r2SCAN meta-GGA gives the (041) Ba$_4$InIrO$_8$ surface (Cmmm) (top layer BaO, then 2 O, from the bulk band edges) an IP of 2.99 eV. r²SCAN with HSE06 band edges gives a Si atom occupying a Sb lattice site in Li$_3$Zn$_2$SbO$_6$ (C2/m) (remark: further charges may be stable) an emission bandwidth at 300 K for electron capture by a center of charge 0 of 0.71 eV. r2SCAN meta-GGA gives a self-trapped electron in YAgMgF6 (P42nm) a self-trapping energy of 0.57 eV, an energy level below the conduction band minimum of 2.33 eV, a distortion energy E$_{dist}$ of 1.76 eV and an activation energy for hopping of 0.47 eV. DD-RSH-CAM gives O vacancy in KNb3O8 (Cmcm) (site 8f at 0 0.3 0.59) (remark: further charges may be stable) a charge-state transition level (2+/0) referenced to the VBM of 4.81 eV and a charge-state transition level (2+/0) under the CBM of 0.88 eV. r²SCAN+rVV10 with HSE06 band edges gives Se vacancy in BaAsSe3 (P21/c) (site 4e at 0.36 0.5 0.27) (remark: further charges may be stable) an unpaired electron number in the q = +1 state of 1 and an unpaired electron number in the q = 0 state of 0.00. r2SCAN meta-GGA predicts that the (100) surface of Ni3P (Cmcm) (ending in Ni3P over Ni3P) has a workfunction of 4.88 eV. HSE06 hybrid DFT predicts that the (0001) Sr$_3$Mg$_2$Cu$_2$P$_4$ surface (P$\bar{3}$m1) (top layer Mg, then P, from the bulk band edges) has a conduction band minimum below the vacuum level of 1.89 eV. HSE06 hybrid DFT predicts that the (001) CuAu-I ordered InGaAs$_2$ surface (top layer a half layer of In, then As, from the bulk band edges) has an IP of 4.64 eV. r2SCAN meta-GGA predicts that a neutral Ti-site vacancy in TiBi$_2$ (Fddd) (in the titanium-rich limit) has an unrelaxed defect formation energy of 1.00 eV. HSE06 hybrid DFT gives a Dy atom occupying an In lattice site in In$_2$Se$_3$ (Imm2) (remark: 4f levels left out) a charge-state transition level (+/0) referenced to the VBM of 0.01 eV and a charge-state transition level (+/0) under the CBM of 1.13 eV. r²SCAN+rVV10 with HSE06 band edges gives an I-site vacancy in Ca$_8$AsP$_3$I$_4$ (R$\bar{3}$m) (Wyckoff position 9d at (0.5, 0, 0.5), chemical potential limit that minimizes the defect formation energy) a defect formation energy at the valence band maximum (q = +1) of -0.53 eV, a defect formation energy at the valence band maximum (q = 0) of 0.79 eV and a defect formation energy at the valence band maximum (q = -1) of 3.10 eV. r2SCAN meta-GGA predicts that a neutral Sr-site vacancy in SrIrIn$_4$ (Pmma) (in the strontium-rich limit) has a formation energy of 2.75 eV.